orthorhombic Si2Sr [Pnma, No. 62] by DFT-r2SCAN => density 3.074 g/cm³, mean distance to the nearest neighbour 2.680 Å, lattice constant a 8.593 Å, lattice constant b 6.486 Å, lattice constant c 11.15 Å, mean distance from Sr to its 9 nearest neighbours 3.339 Å [measured: Si2Sr (cubic, P4332): density 3.45 g/cm³ (about 1.5 wt% Ca impurity, X-ray density)]